Simulation summary

Q: What does r2SCAN meta-GGA give for Mg substituting for In (8-fold site) in La9Ru4In5 [I4/mmm] (1 in 10)?
A: The density of states within about 0.4 eV of the Fermi level is 0.743 states/eV per atom.

Task: estimate the rMS-RPBEl result for the neutral Ta vacancy (site 1 of 2) in C2 Nb1 Ta2 W1 [P3m1, #156] (24 atoms/cell).
Answer: density of states within about 0.4 eV of the Fermi level 0.378 states/eV per atom

Task: estimate the r2SCAN meta-GGA result for a neutral Pb-on-Te antisite (next to 4 Pb and 2 Sn) in PbSnTe2 [Pmma] (32-atom cell).
Answer: mean outward shift of the defect site's first shell of neighbours -0.076 Å and largest shift of a host atom 0.104 Å

Task: estimate the GGA-PBEsol result for As1 O8 Sb1 Sr1 Zr1 [Cm, #8].
Answer: highest zone-centre vibration of the computed cell 883.1 cm⁻¹

Q: What does HSE06 hybrid DFT give for a neutral Te antisite on the Ge site in Ag2 Ge1 Te3 [Cm, #8] (30 atoms/cell)?
A: The density of states within about 0.4 eV of the Fermi level is 0.075 states/eV per atom.

Q: What does r2SCAN meta-GGA give for Al7 Ir4 Pb1 Ta4 [I4/mmm, #139] (pair in the middle configuration)?
A: The density of states within about 0.4 eV of the Fermi level is 0.322 states/eV per atom.

Q: What does r2SCAN meta-GGA give for Ag1 Fe2 Pd6 [C2/m, #12]?
A: The net moment is 0.9 μB per atom.

Q: What does AM05 give for a neutral Zn vacancy (next to 3 S and 1 Se) in Cd2Zn3S2Se3 [Cm] (30-atom cell) (remark: doubtful: the moment doesn't fit the electron count, so bands are partly filled on this k-mesh)?
A: The net spin moment of the cell is 0.625 μB and the largest spin moment on one atom is 0.091 μB.

Q: What does r2SCAN meta-GGA give for Al1 Hf5 Pb2 [I4/mcm, #140]?
A: The volume is 22 Å³ per atom.

Task: estimate the PBEsol+SOC result for the neutral Ca vacancy in Ca1 H4 K1 Rb1 [I4mm, #107] (35 atoms/cell).
Answer: net spin moment of the cell 2 μB, largest spin moment on one atom 0.273 μB and largest orbital moment on one atom, in size 0.000 μB

Task: estimate the r2SCAN meta-GGA result for Li1 Na1 Te1 [Pnma, #62].
Answer: energy of formation -1.2 eV per atom

Q: What does HSE06 hybrid DFT give for Fe1 Zr3 (1 0 0) [Cmcm, #63] (4.9 Å thick layer)?
A: The work function is 3.3 eV.

Q: What does PBEsol+D3 give for Ba1 F10 La2 Sr1 [I4/mmm, #139] (remark: doubtful: it includes the strain energy of another functional's geometry)?
A: The energy of mixing from BaLaF5 and SrLaF5 in the P4/mmm structure is 3.176 meV/atom.

Task: estimate the v2-sregTM result for Al3 Cu2 Sc1 [P6/mmm, #191].
Answer: density of states within about 0.4 eV of the Fermi level 0.299 states/eV per atom

Task: estimate the DSH result for wulfenite (PbMoO4) [I41/a].
Answer: calculated band gap 4.3 eV

Q: What does HSE06 hybrid DFT give for Ag at the Pd position (site 2 of 4) in Co3 Pd2 [P3m1, #156] (dopant: Ag, 25%)?
A: The density of states within about 0.4 eV of the Fermi level is 0.386 states/eV per atom, the spin polarisation near the Fermi level is -40.85 %, the net spin moment of the cell is 13.77 μB and the largest spin moment on one atom is 2.370 μB.

Task: estimate the GGA-PBEsol result for Ag at the Cu position in Cu1 F6 Sb1 [P-31c, #163] (site fraction 1/6).
Answer: density of states within about 0.4 eV of the Fermi level 0.467 states/eV per atom

Q: What does HSE06 hybrid DFT give for Al2 B6 Mg1 (10-10) [P6/mmm, #191] (13.6 Å thick layer)?
A: The calculated band gap is 0.0 eV.

Task: estimate the r2SCAN+D3(BJ) result for S substituting for Se (site 1 of 8) in Ta2WMoSe8 [P3m1] (1 in 24).
Answer: substitution energy -0.6 eV

Q: What does HSE06 hybrid DFT give for the neutral Si vacancy in Pd1 Sc6 Si2 [P31m, #157] (27 atoms/cell)?
A: The density of states within about 0.4 eV of the Fermi level is 0.816 states/eV per atom.

Q: What does HSE06 hybrid DFT give for Au1 Cs1 S1 Se2 (0 0 1) [C2/c, #15] (7.0 Å thick layer)?
A: The calculated smallest direct gap is 2.700 eV.

Q: What does PET-OMat-S+D3(BJ) (machine-learned potential) give for WMoS2Se2 [Pmc21]?
A: The shear modulus (Hill average) is 36.61 GPa, the Young's modulus (Hill average) is 90.11 GPa and the Poisson's ratio (Hill average) is 0.231.

Q: What does HSE06 hybrid DFT give for Ni at the Mg position in rock-salt MgSe [Fm-3m, #225] (site fraction 1/27)?
A: The lattice constant a is 5.455 Å, the mean distance from the doped site to its 6 nearest neighbours is 2.649 Å and the change in volume per atom is -0.617 %.

Q: What does PBEsol+D3(BJ) give for a nanosheet of Ga1 In1 S1 Se1 [P3m1, #156] (thickness 1 layer) (remark: doubtful)?
A: The ionization potential is 5.8 eV.

Q: What does HSE06 hybrid DFT give for Be1 Cd3 Se2 Te2 [Cmm2, #35]?
A: The volume is 28 Å³ per atom.

Q: What does SevenNet-0+D3(BJ) (machine-learned potential) give for Cd1 O6 Sr2 Te1 [C2/m, #12]?
A: The bulk modulus is 114 GPa.

Q: What does HSE06 hybrid DFT give for N at the O position (site 1 of 3) in Cd1 O1 [R3m, #160] (site fraction 1/12) (remark: doubtful: it includes the strain energy of another functional's geometry)?
A: The substitution energy is 5.1 eV.

Task: estimate the rVV10 result for a nanosheet of orthorhombic CuGeO<sub>3</sub> (thickness 1 layer) (remark: not the ground state; doubtful: the gap is so narrow that the bands may be inverted).
Answer: mean electron mass 3.18 electron masses

Q: What does r2SCAN meta-GGA give for the (001) surface of Y3Se2S2 [C2/m] (13.6 Å film)?
A: The surface energy is 0.5 J/m².

Task: estimate the GGA-PBEsol result for Cu at the Au position in Au2 Ba5 Ga1 [Fmmm, #69] (site fraction 1/8).
Answer: density of states within about 0.4 eV of the Fermi level 1.037 states/eV per atom

Task: estimate the EV93 result for As1 Nd1 O1 Zn1 (1 0 0) [P4/nmm, #129] (4.0 Å thick layer).
Answer: electron affinity 3.8 eV

Q: What does GGA-PBEsol give for a neutral Zn-on-Mg antisite (site 1 of 2) in Mg2Zn4SeTe5 [P3m1] (36-atom cell)?
A: The calculated widest gap near the Fermi level is 0.804 eV and the calculated gap between filled and empty levels is 0.804 eV.